Computed values

According to r2SCAN, a Zn atom occupying a Li lattice site (site 2 of 3) in Li₅HF₄ (R3̄m) (1 in every 20 substituted) has a length of lattice vector a of 2.846 Å, a lattice constant c of 36.43 Å and a volume change per atom of 6.783 %.